Calculated properties

Within GW (G₀W₀@HSE06), rhombohedral Ba$_{3}$ZnSe$_{4}$ [R$\bar{3}$c, No. 167] ([0001] axis strained uniaxially by +1.6%) is found to have a strong-absorption edge at α = 10 × 10⁴ cm⁻¹ of 3.892 eV, a reflectivity R(λ = 589 nm) of 15.26 %, a 589 nm refractive index of 2.282, an extinction coefficient at 589 nm of 0.000, a 193 nm refractive index of 2.788 and an extinction coefficient at 193 nm of 1.547.
orthorhombic SbInO$_{3}$ [Pnma, No. 62] was studied in sX-LDA, where its strong-absorption edge at α = 10 × 10⁴ cm⁻¹ equals 3.380 eV, its reflectivity R(λ = 589 nm) equals 16.64 %, its 589 nm refractive index equals 2.378, its extinction coefficient at 589 nm equals 0.000, its 193 nm refractive index equals 2.437 and its extinction coefficient at 193 nm equals 1.304.
wurtzite-stannite Cu$_{2}$ZnGeSe$_{4}$ (using the Cu$_{2}$ZnSiSe$_{4}$ cell parameters) was studied in DFT (r2SCAN), where its strong-absorption edge at α = 10 × 10⁴ cm⁻¹ equals 1.750 eV, its reflectivity R(λ = 589 nm) equals 29.84 %, its 589 nm refractive index equals 3.235, its extinction coefficient at 589 nm equals 0.713, its 193 nm refractive index equals 2.288 and its extinction coefficient at 193 nm equals 1.965.
InSn2TaO6 [Fm-3m] was studied in DFT (r2SCAN), where its strong-absorption edge at α = 10 × 10⁴ cm⁻¹ equals 3.387 eV, its reflectivity R(λ = 589 nm) equals 23.16 %, its 589 nm refractive index equals 2.856, its 193 nm refractive index equals 1.577 and its extinction coefficient at 193 nm equals 2.103.
Within DFT (PBEsol), As2TeO6 [Aea2] is found to have a strong-absorption edge at α = 10 × 10⁴ cm⁻¹ of 2.814 eV, a reflectivity R(λ = 589 nm) of 17.86 %, a 589 nm refractive index of 2.453, an extinction coefficient at 589 nm of 0.149, a 193 nm refractive index of 2.216 and an extinction coefficient at 193 nm of 1.131.
LaInO3 [Pm-3m] was studied in DFT (r2SCAN), where its strong-absorption edge at α = 10 × 10⁴ cm⁻¹ equals 3.745 eV, its reflectivity R(λ = 589 nm) equals 15.39 %, its 589 nm refractive index equals 2.292, its extinction coefficient at 589 nm equals 0.000, its 193 nm refractive index equals 1.897 and its extinction coefficient at 193 nm equals 1.421.
Within DFT (r2SCAN), monoclinic Al$_{3}$BNP$_{3}$ [Cm, No. 8] (+2% equibiaxial strain in (010), other strain components zero) is found to have a strong-absorption edge at α = 10 × 10⁴ cm⁻¹ of 2.744 eV, a reflectivity R(λ = 589 nm) of 28.13 %, a 589 nm refractive index of 3.252, an extinction coefficient at 589 nm of 0.141, a 193 nm refractive index of 2.108 and an extinction coefficient at 193 nm of 2.651.
When unstrained CdGeP2 (chalcopyrite, I-42d) is measured, the refractive index is 3.15 (at 10600 nm). Within mTASK, CdGeP2 [P-4m2] (on the lattice of CdSnP2) (remark: doubtful: so small a gap may close between the k-points) is found to have a strong-absorption edge at α = 10 × 10⁴ cm⁻¹ of 1.615 eV, a reflectivity R(λ = 589 nm) of 25.19 %, a 589 nm refractive index of 2.824, an extinction coefficient at 589 nm of 0.691, a 193 nm refractive index of 2.080 and an extinction coefficient at 193 nm of 2.212.
Within TASK, orthorhombic SrO$_{2}$ [Pnma, No. 62] is found to have a strong-absorption edge at α = 10 × 10⁴ cm⁻¹ of 7.697 eV, a reflectivity R(λ = 589 nm) of 5.108 %, a 589 nm refractive index of 1.584, an extinction coefficient at 589 nm of 0.000, a 193 nm refractive index of 1.687 and an extinction coefficient at 193 nm of 0.026.
Within hybrid DFT (HSE06), tetragonal ordered CdS$_{0.8}$Se$_{0.2}$ [I4/m, No. 87] ([001] axis strained uniaxially by -1%) is found to have a strong-absorption edge at α = 10 × 10⁴ cm⁻¹ of 3.208 eV, a reflectivity R(λ = 589 nm) of 24.68 %, a 589 nm refractive index of 2.975, an extinction coefficient at 589 nm of 0.004, a 193 nm refractive index of 1.671 and an extinction coefficient at 193 nm of 2.021.
orthorhombic AgCNS was studied in DFT (PBEsol), where its strong-absorption edge at α = 10 × 10⁴ cm⁻¹ equals 3.496 eV, its reflectivity R(λ = 589 nm) equals 16.32 %, its 589 nm refractive index equals 2.356, its extinction coefficient at 589 nm equals 0.001, its 193 nm refractive index equals 1.760 and its extinction coefficient at 193 nm equals 1.004.
orthorhombic InAl$_{3}$As$_{3}$P [Amm2, No. 38] (sheared by +4.5% between the [100] and [001] axes) was studied in PBE0, where its strong-absorption edge at α = 10 × 10⁴ cm⁻¹ equals 3.653 eV, its reflectivity R(λ = 589 nm) equals 24.17 %, its 589 nm refractive index equals 2.934, its extinction coefficient at 589 nm equals 0.000, its 193 nm refractive index equals 2.114 and its extinction coefficient at 193 nm equals 3.004.
Within hybrid DFT (HSE06), cubic Li$_{9}$NO$_{3}$ [Pm$\bar{3}$m, No. 221] is found to have a strong-absorption edge at α = 10 × 10⁴ cm⁻¹ of 5.284 eV, a reflectivity R(λ = 589 nm) of 7.339 %, a 589 nm refractive index of 1.743, an extinction coefficient at 589 nm of 0.000, a 193 nm refractive index of 2.028 and an extinction coefficient at 193 nm of 0.365.
Within TASK, rhombohedral BaLi$_{4}$Sb$_{2}$ [R$\bar{3}$m, No. 166] is found to have a strong-absorption edge at α = 10 × 10⁴ cm⁻¹ of 2.644 eV, a reflectivity R(λ = 589 nm) of 23.43 %, a 589 nm refractive index of 2.876, an extinction coefficient at 589 nm of 0.000, a 193 nm refractive index of 1.513 and an extinction coefficient at 193 nm of 2.235.
monoclinic Sr$_{5}$BiPO$_{2}$ [Cm, No. 8] was studied in DFT (PBEsol), where its strong-absorption edge at α = 10 × 10⁴ cm⁻¹ equals 1.832 eV, its reflectivity R(λ = 589 nm) equals 35.52 %, its 589 nm refractive index equals 3.620, its extinction coefficient at 589 nm equals 1.055, its 193 nm refractive index equals 1.366 and its extinction coefficient at 193 nm equals 1.405.
Within DFT (PBEsol), tetragonal Sr$_{2}$OTe [P4/nmm, No. 129] is found to have a strong-absorption edge at α = 10 × 10⁴ cm⁻¹ of 2.947 eV, a reflectivity R(λ = 589 nm) of 20.97 %, a 589 nm refractive index of 2.690, an extinction coefficient at 589 nm of 0.020, a 193 nm refractive index of 1.688 and an extinction coefficient at 193 nm of 1.816.
Within DFT (PBEsol), tetragonal Na$_{2}$ZnSnS$_{4}$ [I$\bar{4}$2m, No. 121] is found to have a strong-absorption edge at α = 10 × 10⁴ cm⁻¹ of 3.007 eV, a reflectivity R(λ = 589 nm) of 20.04 %, a 589 nm refractive index of 2.594, an extinction coefficient at 589 nm of 0.244, a 193 nm refractive index of 2.171 and an extinction coefficient at 193 nm of 1.475.
orthorhombic NaHSe [Ama2, No. 40] was studied in M06-HF, where its strong-absorption edge at α = 10 × 10⁴ cm⁻¹ equals 8.392 eV, its reflectivity R(λ = 589 nm) equals 4.843 %, its 589 nm refractive index equals 1.564, its extinction coefficient at 589 nm equals 0.000, its 193 nm refractive index equals 1.712 and its extinction coefficient at 193 nm equals 0.000.
Mg3BN3 [P4/mmm] was studied in HSE12s, where its strong-absorption edge at α = 10 × 10⁴ cm⁻¹ equals 4.711 eV, its reflectivity R(λ = 589 nm) equals 11.93 %, its 589 nm refractive index equals 2.054, its extinction coefficient at 589 nm equals 0.038, its 193 nm refractive index equals 2.215 and its extinction coefficient at 193 nm equals 0.457.
Within M11, Ag2CdSnTe4 [I-42m] (+2% uniaxial strain along [001]) is found to have a strong-absorption edge at α = 10 × 10⁴ cm⁻¹ of 4.568 eV, a reflectivity R(λ = 589 nm) of 16.48 %, a 589 nm refractive index of 2.367, an extinction coefficient at 589 nm of 0.000, a 193 nm refractive index of 2.587 and an extinction coefficient at 193 nm of 0.868.
Measurements on S (α, orthorhombic, Fddd) find a refractive index of 2.0377 (at 589 nm, orthorhombic). Within r2SCAN+D3(BJ), rhombohedral S [R-3] is found to have a strong-absorption edge at α = 10 × 10⁴ cm⁻¹ of 3.187 eV, a reflectivity R(λ = 589 nm) of 21.16 %, a 589 nm refractive index of 2.704, an extinction coefficient at 589 nm of 0.001, a 193 nm refractive index of 1.455 and an extinction coefficient at 193 nm of 1.307.
Within DFT (r2SCAN), tetragonal SrTa$_{2}$O$_{6}$ [P4/mmm, No. 123] (biaxially strained by +1% in the (001) plane) is found to have a strong-absorption edge at α = 10 × 10⁴ cm⁻¹ of 3.834 eV, a reflectivity R(λ = 589 nm) of 15.12 %, a 589 nm refractive index of 2.272, an extinction coefficient at 589 nm of 0.000, a 193 nm refractive index of 2.018 and an extinction coefficient at 193 nm of 1.759.
Within MN12-SX, monoclinic BiAsSb$_{2}$S$_{3}$Te$_{3}$ [Pm, No. 6] (remark: doubtful) is found to have a strong-absorption edge at α = 10 × 10⁴ cm⁻¹ of 1.349 eV.
Within hybrid DFT (HSE06), monoclinic AgTaO$_{3}$ [C2/m, No. 12] is found to have a strong-absorption edge at α = 10 × 10⁴ cm⁻¹ of 4.614 eV, a reflectivity R(λ = 589 nm) of 13.68 %, a 589 nm refractive index of 2.174, an extinction coefficient at 589 nm of 0.000, a 193 nm refractive index of 2.300 and an extinction coefficient at 193 nm of 0.797.